Computed values

formula  symmetry  case  functional  result
FeAu7  I4/mmm  +2% uniaxial strain along [110]  EAM (force field)  elastic strain energy 1.269 meV/atom; σ (uniaxial, tension positive) 1.277 GPa
PtSiV  F-43m  -  DFT (PBE)  volume per atom 16.4 Å^3/atom
In  I4/mmm  -  DFT (PBEsol)  average DOS within approximately ±0.2 eV of the Fermi level 0.445 states/eV per atom; mean Fermi speed 15.43 10⁵ m/s
GeMoSi  P4/mmm  +1.5% (001) biaxial strain  DFT (PBEsol)  calculated E_g 0.00 eV